DFT results

optPBE-vdW gives tetragonal MnSn$_{2}$ (I4/mcm) a density of states within about 0.4 eV of the Fermi level of 0.629 states/eV per atom, a spin polarisation near the Fermi level of -27.68 % and a largest spin moment on one atom of 2.137 μB. Measurements on MnSn2 (I4/mcm) find an ordered moment of 2.33 μB (for Mn).

GLLB-SC gives trigonal ZrSnS$_{2}$Se$_{2}$ (P3m1) (ε$_{biax}$ = -1.2% in the (0001) plane) a mean electron mass of 0.44 m_e.